Simulation summary

Task: estimate the r2SCAN with semicore states result for an O atom (bonded to 1 In and 2 Ga at 1.85 to 2.10 Å) in amorphous InGaZnO4 (cooled at 3 K/ps) (defect-free, quenched sample 2) (remark: such values missed their lab check; a learned potential made the glass).
Answer: ¹⁷O quadrupolar coupling constant C_Q 6.07 MHz